Simulation summary

Formula	System	Theory	Remark	Infrared band strength per cell for out-of-plane polarisation [km/mol]
α-cristobalite SiO2(101) with 4.9 NH2 per nm²	band of the bend of NH bonded to Hf and Si (one mode per cell) at the reacting site after the step N-H* + Hf(NEtMe)4 → N-Hf(NEtMe)3* + HNEtMe, 1.6 nm² cell	r2SCAN+rVV10	not checked against measurements; one of several forms of this termination; the product may have lower forms	94